Computed values

Calculations on HfNb3O8 (R-3m) with HSE06 hybrid DFT yield a calculated energy band gap of 0.00 eV.

With HSE06 hybrid DFT, we obtain for PbB2F8 (P-3m1) a calculated energy band gap of 7.46 eV.